DFT results

Formula; Symmetry; Theory; Bulk modulus B0 [GPa]
Cd1 Hg2 Se3; Cmc21; r2SCAN meta-GGA; 50